Computed values

crystal	space group	case	functional	result
thulium manganese gallium germanide (TmMn₆GaGe₅)	Cmm2	-	r²SCAN	ΔH_f -0.28 eV atom⁻¹
PbW4O12	Im-3m	-	r²SCAN	B_0 244 GPa
antifluorite lithium telluride	Fm3̄m	temperature: 300, grain: 20, mass of: Te, mass: 32.1	Boltzmann equation in the hybrid HSE06, with Te's mass set to 32.1	κ_C/(κ_P + κ_C) at T = 300 K (phonon BTE, HSE06, mass substitution on one element) 1.80 %; HSE06-BTE ratio of four-phonon to total scattering for heat-conducting modes at T = 300 K, with the mass of one atomic species altered 9.4 %; phonon mean free path at 50% cumulative lattice thermal conductivity at 300 K (BTE, HSE06, one element's mass changed) 27.5 nm; lattice thermal conductivity along the a axis at 300 K from the Boltzmann transport equation using HSE06, with the mass of one element altered 8.71 W/m·K; lattice thermal conductivity along the b axis at 300 K from the Boltzmann transport equation in HSE06 with the atomic mass of one element changed 8.71 W/m·K; κ_ph parallel to c at 300 K from the Peierls–Boltzmann equation at the HSE06 level, with one element assigned a different mass 8.71 W/m·K
InRh3S6	I41/amd	(001) surface	r²SCAN+rVV10	ionization energy 5.81 eV
CuCmO₂	R3̄m	-	r²SCAN+U	B_0 115 GPa
vanadium monoxide (VO)	Pmmn	start: r²SCAN	spin-polarised G₀W₀@r²SCAN	energy of the lowest unoccupied d state above the CBM (G0W0 from r2SCAN) 0.00 eV
InPb₂ intermetallic	P3̄m1	-	r²SCAN	ΔH_f 0.01 eV atom⁻¹
lanthanum iridium oxide (La₆IrO₁₂)	R3̄	(0001) face	r²SCAN	ionization energy 5.05 eV